First-principles data

With WC, we obtain for the (100) surface plane of La₂Sb (space group I4/mmm, #139) (film thickness 6.9 Å) an average DOS within approximately ±0.2 eV of the Fermi level of 1.506 states/eV per atom.